a free-standing (-201) film of 6 cation layers cut from β (C2/m) Ga2O3, indexed on a 12.2 × 3.0 × 5.8 Å cell, 2×1 cell, with 1 NH3 taken up on each face per 45 Å² cell by r2SCAN+rVV10 (remark: not checked against measurements; sensitive to the arrangement of H) => ⟨d(NH2–cation)⟩ for NH2 shared by 2 cations (higher-vacuum-level surface) 2.04 Å, atoms-in-molecules (AIM) charge averaged over NH2 species bonded to 2 cations on the face with the higher-lying vacuum level -0.51 e, average metal–oxygen bond distance for O bonded to 2 cations on the side with the higher vacuum level 1.82 Å, mean QTAIM charge of O coordinated by 2 cations at the surface with the higher vacuum level -1.27 e, average metal–oxygen bond distance for O bonded to 3 cations on the side with the higher vacuum level 1.90 Å, mean QTAIM charge of O coordinated by 3 cations at the surface with the higher vacuum level -1.29 e
reaction C2H2(g) + e⁻ → C2H(g) + H⁻(g), parent molecule: acetylene by r2SCAN-D4//ωB97X-D3(BJ) (remark: not checked against measurements) => thermodynamic threshold energy at 0 K 4.88 eV
gaseous In(MeCp)Me, name: methyl(methylcyclopentadienyl)indium by ωB97M-V without VV10//ωB97X-D3(BJ) (remark: not checked against measurements) => static isotropic electronic polarizability α_iso 19.4 Å³
ion-pair production in the gas phase (e + Mo(O)HCl → MoOCl⁺ + H⁻ + e) by CCSD(T)//ωB97X-D3(BJ) (remark: not checked against measurements; some of this molecule's thresholds have a large triples correction) => thermodynamic threshold energy at 0 K 10.52 eV
(0001) surface of α-Al2O3 with 0.7 HBr per nm² adsorbed on the clean surface, 1.37 nm² slab cell by HSE06//r2SCAN+rVV10 => shift of the vacuum level from the unmodified surface, relative to the potential deep in the slab 0.71 eV
reaction 2 Al(CH3CH(CH2)CH3)3(g) + IrCp(CO)2(g) → IrAl(s) + AlCp(g) + 6 CH3C(CH2)CH3(g) + 2 CO(g) + 3 H2(g) by r2SCAN+rVV10//rev-vdW-DF2 (remark: this method missed its lab check, putting depositions too far uphill) => electronic energy of reaction 4.90 eV, free energy of reaction, ΔGr, at 200 °C and a partial pressure of 1 bar for each gas -2.34 eV, free energy of reaction, ΔGr, at 300 °C and a partial pressure of 1 bar for each gas -3.64 eV, free energy of reaction, ΔGr, at 400 °C and a partial pressure of 1 bar for each gas -4.93 eV
MoP (space group #187), vacancy-mediated cobalt diffusion, replacing phosphorus, with a phosphorus-site vacancy as its partner by r2SCAN (remark: not checked against measurements) => vacancy–solute binding energy, positive for attraction 0.01 eV
gas-phase electron-impact dissociative ionization (LiBr)2 + e⁻ → LiBr⁺ + LiBr + 2e⁻ by r2SCAN-D4//ωB97X-D3(BJ) (remark: not checked against measurements) => thermodynamic threshold energy at 0 K 11.05 eV
amorphous InGaZnO4 of low density (5.24 g/cm³), In atom (bonded to 5 O; 2.62 Å from the defect) at an O vacancy holding two H (charge +2; as one H on metal and a hydroxyl; the missing O was bonded to 2 In and 2 Zn; nearest metals Zn at 1.9 Å, Zn at 2.0 Å, In at 2.3 Å, In at 2.7 Å and Ga at 3.5 Å) by r2SCAN (remark: not checked against measurements; a learned potential made the glass; without the cell's charged background, about 0.2 eV higher per unit of positive charge; with the core hole its sign may differ) => In 1s binding energy shift in the initial-state approximation, relative to the In mean in the pristine film 0.08 eV, initial-state In 1s core-level shift (CLS) from the same atom's binding energy in the pristine structure -0.26 eV
gamma-CuBe, r2SCAN-optimized geometry by LAK => ⟨vF⟩ 12.2 ×10⁵ m/s
α-quartz SiO2(0001) with 9.7 geminal silanols per nm², ordered monolayer of the silanetriol C12H12O3Si (O-H* + R-Si(OH)3 → O-Si(OH)2R* + H2O, R = biphenyl-4-yl) by r2SCAN+rVV10 on rev-vdW-DF2 geometries (remark: not checked against measurements; the silanes aren't cross-linked; a small difference, which magnifies errors; at one density or more, includes a rearrangement of the surface) => reaction energy ΔEr per molecule inserted into the monolayer (from 3.25 to 4.87 molecules/nm², negative if downhill) -0.7 eV
the reaction O2* → 2 O* on Rh(111) precovered with 6.0 Cl per nm², 1.01 nm² cell by rev-vdW-DF2 => breaking O–O bond length in the transition state 1.69 Å, magnitude of the TS imaginary frequency with the slab atoms held fixed 405 cm⁻¹, Bader charge on the adsorbate in the transition state (net) -0.88 e, ΔE_ZPE‡ for the forward reaction -0.04 eV